Calculated properties

* β-Si3N4, Mn substituting for Si, charge 0, spin 3/2, about Cs symmetry, nucleus: N with 2 Si at 1.69 to 1.72 Å and 1 Mn at 1.85 Å, 1.85 Å from the atom with the most spin, mean of 2 alike: r2SCAN on HSE06 geometries (remark: in a test radical the isotropic part was over 25% off the all-electron value) ¹⁴N isotropic hyperfine coupling constant 3.25 MHz, b(¹⁴N) in A∥ = a + 2b 0.87 MHz
* wurtzite GaN, Co substituting for Ga, charge 0, spin 2, about Cs symmetry, nucleus: N with 1 Co at 1.94 Å and 3 Ga at 1.94 to 1.96 Å, 1.94 Å from the atom with the most spin: PBEsol on HSE06 geometries (remark: not a gapped ground state in this method) ¹⁴N isotropic hyperfine coupling constant 5.76 MHz, b(¹⁴N) in A∥ = a + 2b 1.49 MHz, e²Qq/h (¹⁴N) -0.42 MHz, spin density integrated over the atom's Voronoi cell 0.225 electrons
* wurtzite AlN, B substituting for Al, charge +1, spin 1/2, about Cs symmetry, nucleus: N with 1 B at 1.53 Å and 3 Al at 1.96 to 1.98 Å, 3.21 Å from the atom with the most spin, mean of 2 alike: DD-PBE0 on HSE06 geometries ¹⁴N isotropic hyperfine coupling constant 1.01 MHz, b(¹⁴N) in A∥ = a + 2b 0.98 MHz, e²Qq/h (¹⁴N) -1.27 MHz, spin density integrated over the atom's Voronoi cell 0.015 electrons